Computed values

Calculations on Nb5Ag [Cmmm] with GGA-PBEsol yield a bulk elastic modulus of 178 GPa.